Computed values

When the reaction O-H* + WF6 → O-WF5* + HF (first ligand exchange) on OH-terminated amorphous SiO<sub>2</sub> (4.1 OH nm⁻²) (1.45 nm² surface cell) is calculated with rev-vdW-DF2//r2SCAN+rVV10 (remark: not checked against measurements; one patch of a glass that a learned potential made), the adsorption energy before reaction (negative if bound) is -0.47 eV, the reaction energy (from the separated reactants to the separated products) is 0.19 eV, the reaction energy (from the separated reactants to the separated products, at the best site found) is -0.19 eV, the reaction energy (from the separated reactants to the adsorbed products, before desorption) is -0.28 eV and the desorption energy of the gaseous product is 0.47 eV.

We ran r2SCAN+rVV10 on the etch step (*Si)SiF3 + HCl(g) → *SiH + SiClF3(g) (HCl breaking the last Si-Si back bond; once the site has reacted with 2 HF) on Si(100)-(2×1) surface with every surface dimer terminated by one H per atom (surface unit cell of 1.18 nm²) (remark: not checked against measurements) and found that its adsorption energy before reaction (negative if bound) is -0.19 eV and its reaction energy (from the separated reactants to the separated products, at the best site found) is -0.94 eV.